Calculated properties

crystal, symmetry, method, formation energy [eV per atom]
Li3Be2GeSi, R3m, DFT-r2SCAN, -0.1
As₄GeS₄, I4₁/a, r2SCAN+rVV10, -0.1
CuGaS₄Zn₂, I-4, DFT-HSE06, -0.8
Cs₆HgSe₄, P6₃mc, r2SCAN+rVV10, -1.2
Cl₂₁K₁₁Na₁₀, Imm2, r2SCAN+rVV10, -2.2
Br₆Cs₄Mg, R-3c, DFT-r2SCAN, -2.0
KLu2Te6, P4mm, r2SCAN+rVV10, -1.0
O₆PbSr₂W, P2₁/c, DFT-r2SCAN, -2.6
PbSb2Se2S2, R-3m, r2SCAN+rVV10, -0.4
Au3TlGe, Amm2, DFT-r2SCAN, 0.0
LuHCl, P4/nmm, r2SCAN+rVV10, -1.3
half-Heusler NbRuSb, -, DFT-r2SCAN, -0.5